Computed values

CrFe₅In₂ (space group I4/mmm) / DFT (PBEsol) (remark: doubtful) / c-axis length: 11.68 angstrom
MgZnSe₂ (space group R3m), under biaxial strain of +1.6% in the (10-10) plane / HSE06 hybrid DFT / c-axis length: 41.14 angstrom / calculated density: 4.084 g/cc / mean nearest-neighbor separation: 2.516 angstrom / minimum first-shell coordination distance d_min of Zn: 2.487 angstrom / distance from Zn to its farthest first-shell neighbor: 2.523 angstrom / ε⊥ (normal to the (10-10) plane): -1.375 %